{"formula": "As₂SSeBrCl", "sg": "Pm, No. 6", "xc": "r2SCAN+D3(BJ)-ATM", "remark": "doubtful", "harmonic average of the effective mass of holes over crystal directions [m_0]": 1.983}
{"formula": "ZrSnSi₂SO₇", "sg": "Cm, No. 8", "xc": "SCAN", "harmonic average of the effective mass of holes over crystal directions [m_0]": 1.352}
{"formula": "lead oxide PbO", "sg": "Pmn2₁, No. 31", "case": "2D form, 3 monolayers", "xc": "PBE+D3(BJ)", "remark": "doubtful", "harmonic average of the effective mass of holes over crystal directions [m_0]": 2.534}
{"formula": "Si₃Ge₂Sn", "sg": "Imm2, No. 44", "xc": "r2SCAN meta-GGA", "harmonic average of the effective mass of holes over crystal directions [m_0]": 0.145}
{"formula": "Mg₂CdZnSO₃", "sg": "Pm, No. 6", "xc": "DFT-LDA", "harmonic average of the effective mass of holes over crystal directions [m_0]": 0.516, "alloy formation enthalpy from the Pm parent compounds Mg₂CdZnO₄ and Mg₂CdZnS₄ [meV atom⁻¹]": 25.76}
{"formula": "SnGeSi2O8", "sg": "C2", "xc": "r2SCAN meta-GGA", "harmonic average of the effective mass of holes over crystal directions [m_0]": 3.433, "alloy formation enthalpy from the C2221 parent compounds GeSiO₄ and SnSiO₄ [meV atom⁻¹]": 0.705}
{"formula": "ZrNBr", "sg": "R-3m", "case": "sheet, 1 layer", "xc": "DFT-LDA", "harmonic average of the effective mass of holes over crystal directions [m_0]": 1.550}
{"formula": "lead molybdenum tungsten oxide Pb₄MoWO₁₀", "sg": "Cm, No. 8", "xc": "DFT (PBE)", "harmonic average of the effective mass of holes over crystal directions [m_0]": 2.415, "alloy formation enthalpy from the C2/m parent compounds Pb₂MoO₅ and Pb₂WO₅ [meV atom⁻¹]": 0.067}
{"formula": "Bi₄Sb₂STe₈", "sg": "C2/m, No. 12", "xc": "r2SCAN+rVV10", "harmonic average of the effective mass of holes over crystal directions [m_0]": 0.160}
{"formula": "magnesium zinc selenide MgZnSe₂", "sg": "R3m, No. 160", "xc": "DFT (PBE)", "harmonic average of the effective mass of holes over crystal directions [m_0]": 0.322, "shear modulus (VRH average) [GPa]": 20.16, "aggregate Young's modulus Y (VRH) [GPa]": 53.29, "C11 [GPa]": 81.88, "C12 [GPa]": 35.53}
{"formula": "SbSI", "sg": "Pnma", "xc": "DFT-LDA", "harmonic average of the effective mass of holes over crystal directions [m_0]": 0.571}
{"formula": "indium aluminum gallium arsenide In₂Al₅GaAs₈", "sg": "Imm2, No. 44", "xc": "vdW-DF-C09", "harmonic average of the effective mass of holes over crystal directions [m_0]": 0.165}
{"formula": "Bi₃SbS₄Br₄", "sg": "Pm, No. 6", "xc": "PBE+D4", "harmonic average of the effective mass of holes over crystal directions [m_0]": 0.941}
{"formula": "Sn2PtS3Se3", "sg": "Cm", "xc": "rVV10", "harmonic average of the effective mass of holes over crystal directions [m_0]": 0.369}
{"formula": "Sc2AlGaO6", "sg": "R3", "xc": "DFT (PBEsol)", "harmonic average of the effective mass of holes over crystal directions [m_0]": 1.810}
{"formula": "HfGeSi₂N₄O₂", "sg": "P1, No. 1", "xc": "DFT-LDA", "harmonic average of the effective mass of holes over crystal directions [m_0]": 2.148, "alloy formation enthalpy from the Cc parent compounds GeSiN₂O and HfSiN₂O [meV atom⁻¹]": 36.62}